First-principles data

compound & case & functional & remark & infrared band strength per cell for out-of-plane polarisation [km/mol] \\
\hline
OH-terminated α-cristobalite SiO2(101) with 4.9 single Si-OH groups per nm² & band of the bend of OH bonded to Si (mixed with the Si-O stretch of OH bonded to Si; motion of the slab's own bonds; 4 modes per cell) at the reacting site before the step O-H* + MoOCl4 → O-MoOCl3* + HCl, slab model with a cell area of 1.6 nm² & GGA-PBEsol & not checked against measurements & 50 \\
Si(100)-(2×1), with one H on each dimer atom & band of the symmetric B-Cl stretch of Cl bonded to B (mixed with the Si-B stretch of B bonded to two Cl and Si; the higher in wavenumber of 2 such; one mode per cell) at the reacting site after the step Si-H* + BCl3 → Si-BCl2* + HCl, 1.2 nm² cell & GGA-PBEsol & not checked against measurements; the product may have lower forms & 54 \\